When NiZrTe2 (Cmce) is calculated with r²SCAN+rVV10, the ħω_p (intraband, unscreened) is 1.78 eV, the minimum unscreened plasma energy over polarizations is 1.15 eV, the lowest plasmon energy is 17.43 eV, the αs (opaque sample) is 60 %, the daylight transmission at 10 nm thickness is 43 % and the width of the photon-energy range with hyperbolic dispersion is 0.00 eV.

We ran DFT-r2SCAN on PtAu5 (Cmmm) and found that its ħω_p (intraband, unscreened) is 7.71 eV, its minimum unscreened plasma energy over polarizations is 7.48 eV, its plasmonic figure of merit −ε′/ε″ at 633 nm is 0.69, its αs (opaque sample) is 29 %, its daylight transmission at 10 nm thickness is 32 % and its width of the photon-energy range with hyperbolic dispersion is 0.00 eV.

When Hf3Zn11 (Immm) is calculated with DFT-r2SCAN, the ħω_p (intraband, unscreened) is 3.67 eV, the minimum unscreened plasma energy over polarizations is 3.46 eV, the lowest plasmon energy is 14.05 eV, the αs (opaque sample) is 43 %, the daylight transmission at 10 nm thickness is 27 % and the width of the photon-energy range with hyperbolic dispersion is 0.00 eV.

When ScNiAl3 (P2_1/m) is calculated with DFT-r2SCAN, the ħω_p (intraband, unscreened) is 4.55 eV, the minimum unscreened plasma energy over polarizations is 3.18 eV, the lowest plasmon energy is 15.68 eV, the plasmonic figure of merit −ε′/ε″ at 633 nm is 0.06, the αs (opaque sample) is 42 % and the daylight transmission at 10 nm thickness is 24 %.

When HfCuAl (Imm2) is calculated with DFT-r2SCAN, the ħω_p (intraband, unscreened) is 4.12 eV, the minimum unscreened plasma energy over polarizations is 3.31 eV, the lowest plasmon energy is 15.69 eV, the plasmonic figure of merit −ε′/ε″ at 633 nm is 0.01, the αs (opaque sample) is 47 % and the daylight transmission at 10 nm thickness is 33 %.

We ran DFT-r2SCAN on LaHfRh2 (P4/mmm) and found that its ħω_p (intraband, unscreened) is 4.48 eV, its lowest plasmon energy is 11.85 eV, its plasmonic figure of merit −ε′/ε″ at 633 nm is 0.23, its αs (opaque sample) is 41 %, its daylight transmission at 10 nm thickness is 28 % and its width of the photon-energy range with hyperbolic dispersion is 0.00 eV.

We ran DFT-r2SCAN on Ru2InSi (P4/mmm) and found that its ħω_p (intraband, unscreened) is 5.83 eV, its minimum unscreened plasma energy over polarizations is 4.90 eV, its lowest plasmon energy is 20.55 eV, its αs (opaque sample) is 45 %, its daylight transmission at 10 nm thickness is 27 % and its width of the photon-energy range with hyperbolic dispersion is 0.00 eV.

We ran DFT-r2SCAN on Ca4PtAgAu2 (R-3m) and found that its ħω_p (intraband, unscreened) is 5.64 eV, its minimum unscreened plasma energy over polarizations is 5.58 eV, its lowest plasmon energy is 10.71 eV, its plasmonic figure of merit −ε′/ε″ at 633 nm is 0.31, its αs (opaque sample) is 35 % and its daylight transmission at 10 nm thickness is 40 %.

We ran DFT-r2SCAN on YScNi2B2C2 (P4mm) and found that its ħω_p (intraband, unscreened) is 3.31 eV, its minimum unscreened plasma energy over polarizations is 3.22 eV, its lowest plasmon energy is 13.30 eV, its αs (opaque sample) is 50 %, its daylight transmission at 10 nm thickness is 26 % and its width of the photon-energy range with hyperbolic dispersion is 0.00 eV.

We ran DFT-r2SCAN on CaMg2Zn2In2 (R-3m) and found that its ħω_p (intraband, unscreened) is 4.39 eV, its minimum unscreened plasma energy over polarizations is 3.59 eV, its lowest plasmon energy is 11.34 eV, its plasmonic figure of merit −ε′/ε″ at 633 nm is 0.17, its αs (opaque sample) is 38 % and its daylight transmission at 10 nm thickness is 17 %.

When Au2NiAl (P4mm) is calculated with DFT-r2SCAN, the ħω_p (intraband, unscreened) is 6.50 eV, the minimum unscreened plasma energy over polarizations is 6.44 eV, the plasmonic figure of merit −ε′/ε″ at 633 nm is 0.84, the αs (opaque sample) is 32 %, the daylight transmission at 10 nm thickness is 35 % and the width of the photon-energy range with hyperbolic dispersion is 0.00 eV.

We ran DFT-r2SCAN on MnPd2Cu (P4/mmm) and found that its ħω_p (intraband, unscreened) is 5.84 eV, its αs (opaque sample) is 40 %, its daylight transmission at 10 nm thickness is 17 %, its width of the photon-energy range with hyperbolic dispersion is 0.00 eV and its mean imaginary part of the interband dielectric function from 800 to 2500 nm is 12.

We ran DFT-r2SCAN on Ca2Rh2Sn3 (C2/m) and found that its ħω_p (intraband, unscreened) is 3.88 eV, its minimum unscreened plasma energy over polarizations is 3.45 eV, its lowest plasmon energy is 13.32 eV, its αs (opaque sample) is 48 %, its daylight transmission at 10 nm thickness is 31 % and its width of the photon-energy range with hyperbolic dispersion is 0.00 eV.

When Zr4Zn3 (I4/mmm) is calculated with DFT-r2SCAN, the ħω_p (intraband, unscreened) is 3.60 eV, the minimum unscreened plasma energy over polarizations is 2.70 eV, the lowest plasmon energy is 15.09 eV, the αs (opaque sample) is 41 %, the daylight transmission at 10 nm thickness is 20 % and the width of the photon-energy range with hyperbolic dispersion is 0.00 eV.

When Ba2Pt2Ag (Immm) is calculated with DFT-r2SCAN, the ħω_p (intraband, unscreened) is 3.42 eV, the minimum unscreened plasma energy over polarizations is 2.15 eV, the lowest plasmon energy is 19.78 eV, the αs (opaque sample) is 54 %, the daylight transmission at 10 nm thickness is 35 % and the width of the photon-energy range with hyperbolic dispersion is 0.00 eV.

When Au4ZnBi (P4/mmm) is calculated with DFT-r2SCAN, the ħω_p (intraband, unscreened) is 6.48 eV, the minimum unscreened plasma energy over polarizations is 6.06 eV, the lowest plasmon energy is 10.69 eV, the plasmonic figure of merit −ε′/ε″ at 633 nm is 1.4, the αs (opaque sample) is 22 % and the daylight transmission at 10 nm thickness is 25 %.

When YMgAuZn (F-43m) is calculated with DFT-r2SCAN, the ħω_p (intraband, unscreened) is 5.40 eV, the lowest plasmon energy is 12.79 eV, the plasmonic figure of merit −ε′/ε″ at 633 nm is 0.50, the αs (opaque sample) is 38 %, the daylight transmission at 10 nm thickness is 40 % and the mean imaginary part of the interband dielectric function from 800 to 2500 nm is 33.

We ran DFT-r2SCAN on Ni5PdAl6 (Cmmm) and found that its ħω_p (intraband, unscreened) is 6.78 eV, its minimum unscreened plasma energy over polarizations is 6.72 eV, its lowest plasmon energy is 18.13 eV, its αs (opaque sample) is 37 %, its daylight transmission at 10 nm thickness is 46 % and its width of the photon-energy range with hyperbolic dispersion is 0.00 eV.

When YMnRuC2 (I-4m2) is calculated with DFT-r2SCAN, the ħω_p (intraband, unscreened) is 3.92 eV, the minimum unscreened plasma energy over polarizations is 2.97 eV, the lowest plasmon energy is 12.76 eV, the αs (opaque sample) is 48 %, the daylight transmission at 10 nm thickness is 25 % and the width of the photon-energy range with hyperbolic dispersion is 0.00 eV.

We ran DFT-r2SCAN on ErAl2Ge2 (P-3m1) and found that its ħω_p (intraband, unscreened) is 4.97 eV, its minimum unscreened plasma energy over polarizations is 1.84 eV, its lowest plasmon energy is 15.64 eV, its interband absorption edge is 0.30 eV, its αs (opaque sample) is 48 % and its daylight transmission at 10 nm thickness is 28 %.

We ran DFT-r2SCAN on Rh5Pt4Ga4 (I4/m) and found that its ħω_p (intraband, unscreened) is 3.02 eV, its minimum unscreened plasma energy over polarizations is 2.82 eV, its lowest plasmon energy is 19.58 eV, its plasmonic figure of merit −ε′/ε″ at 633 nm is 0.29, its αs (opaque sample) is 35 % and its daylight transmission at 10 nm thickness is 19 %.

When Bi2Cu2InO4Te2 (I4/mmm) is calculated with r²SCAN+rVV10, the ħω_p (intraband, unscreened) is 2.74 eV, the minimum unscreened plasma energy over polarizations is 0.50 eV, the lowest plasmon energy is 11.71 eV, the αs (opaque sample) is 69 %, the daylight transmission at 10 nm thickness is 68 % and the width of the photon-energy range with hyperbolic dispersion is 0.55 eV.

When Sc4Ni2CuGa (R-3m) is calculated with DFT-r2SCAN, the ħω_p (intraband, unscreened) is 4.16 eV, the minimum unscreened plasma energy over polarizations is 4.07 eV, the lowest plasmon energy is 13.60 eV, the αs (opaque sample) is 43 %, the daylight transmission at 10 nm thickness is 40 % and the width of the photon-energy range with hyperbolic dispersion is 0.00 eV.

When Ti2GaSi (Amm2) is calculated with DFT-r2SCAN, the ħω_p (intraband, unscreened) is 3.35 eV, the minimum unscreened plasma energy over polarizations is 2.75 eV, the lowest plasmon energy is 17.54 eV, the αs (opaque sample) is 47 %, the daylight transmission at 10 nm thickness is 26 % and the width of the photon-energy range with hyperbolic dispersion is 0.00 eV.